Compound & Symmetry & Functional & Result \\
\hline
Zn2InCrS5 & P3m1 & r2SCAN+rVV10 & density 4.28 g/cm3; energy above the convex hull of competing phases 51 meV/atom; cohesive energy 3.71 eV atom⁻¹ \\
rhombohedral Zn$_{4}$MoO$_{7}$ & R3 & r²SCAN & density 3.66 g/cm3; cohesive energy 4.25 eV atom⁻¹ \\